At the PBE+D3(BJ) level, ordered Hf0.5Ti0.5S2 (space group P-3m1) ((0001)-plane biaxial strain: +2%) shows a strain perpendicular to the (0001) plane of -0.793 %.
At the PBE level, GaAlPSb (space group R3m) ((0001)-plane biaxial strain: -1%) shows a strain perpendicular to the (0001) plane of 0.461 %.
At the PBE level, CrFe3O6 (space group R3) (-1% biaxial strain in the (0001) plane) shows a strain perpendicular to the (0001) plane of 0.913 %.
According to PBE, Cd4Se3Te (space group P3m1) (-2.4% biaxial strain in the (0001) plane) has a strain perpendicular to the (0001) plane of 2.093 %.
According to PBE+D3(BJ), ordered Ge0.5Si0.5C (space group P-6m2) ((0001)-plane biaxial strain: +0.75%) has a strain perpendicular to the (0001) plane of 0.007 %.
According to PBE, W6Cr7 (space group R-3m) (+0.75% biaxial strain in the (0001) plane) has a strain perpendicular to the (0001) plane of -0.582 %.
According to PBE, In2BAs3 (space group P3m1) ((0001)-plane biaxial strain: +2%) has a strain perpendicular to the (0001) plane of -0.972 %.
According to PBEsol, Na2TiMoO6 (space group R3) ((0001)-plane biaxial strain: -1.5%) has a strain perpendicular to the (0001) plane of 1.012 %.
According to r2SCAN, CdZnSi2O6 (space group R3) ((0001)-plane biaxial strain: +1.5%) has a strain perpendicular to the (0001) plane of -1.003 %.
At the PBEsol level, ordered Mg0.5Zn0.5O (space group P3m1) ((0001)-plane biaxial strain: +3%) shows a strain perpendicular to the (0001) plane of -4.421 %.
According to PBE, TaAs (space group P-6m2) (-1.5% biaxial strain in the (0001) plane) has a strain perpendicular to the (0001) plane of 1.228 %.
According to PBEsol, ordered In0.5Ga1.5O3 (space group R3) ((0001)-plane biaxial strain: +2.4%) has a strain perpendicular to the (0001) plane of -1.899 %.
According to PBEsol, Ge3Si3N8 (space group P-6) (+0.8% biaxial strain in the (0001) plane) has a strain perpendicular to the (0001) plane of -0.332 %.
According to PBE, LaYAl2O6 (space group R32) ((0001)-plane biaxial strain: -1.2%) has a strain perpendicular to the (0001) plane of 0.585 %.
At the PBE+D3(BJ) level, WMoSSe3 (space group P3m1) ((0001)-plane biaxial strain: -0.75%) shows a strain perpendicular to the (0001) plane of 0.290 %.
According to PBE+D3(BJ), Bi3SbTe6 (space group R3m) (-0.8% biaxial strain in the (0001) plane) has a strain perpendicular to the (0001) plane of 0.870 %.